First-principles data

crystal; space group; theory; result
PdIrSe6; P-1; r²SCAN+rVV10; "C44 12.4 GPa; C55 29.0 GPa; C66 47.8 GPa; C14 0.8 GPa; C15 -12.4 GPa; C16 -4.6 GPa"
Li3CuZr2S6; #12; r²SCAN; "nearest-neighbour Zr–S distance 2.56 angstrom; nearest-neighbour Cu–S distance 2.60 angstrom; nearest-neighbour Li–S distance 2.60 angstrom"